Simulation summary

Within r2SCAN+rVV10, the ligand transfer O* + Hacnac → O-H* + acnac* (acnac = 4-iminopent-2-en-2-olate), which hands acnac to a top Sn atom (originally bonded to 5 O) on adsorbate-free rutile-type SnO2(110) (1.29 nm² cell) (remark: sensitive to the slab's thickness) is found to have a N-Sn distance at the transition state (a bond that the reaction forms) of 2.28 Å, a H-O distance at the transition state (a bond that the reaction forms) of 1.35 Å, a H-N distance at the transition state (a bond that the reaction breaks) of 1.21 Å and a lower bound on the transition state's imaginary frequency of 939 cm-1.